Calculated properties

## trigonal RbNaPtF6 in P312
HSE06 results
computed widest gap in the density of states around E_F: 5.006 eV
computed E_gap (HOMO-LUMO): 5.006 eV